First-principles data

## 1T-SnSe2 [P-3m1]
HSE06+D3 results
magnetic moment: 0.00 μ_B/atom

## HfPdSb [Pnma]
r²SCAN results
flat-surface absorptance averaged over the solar spectrum: 50 %
−ε1/ε2 at 633 nm: 0.00
633 nm reflectivity: 48 %
visible light transmission (VLT) at 10 nm film thickness: 27 %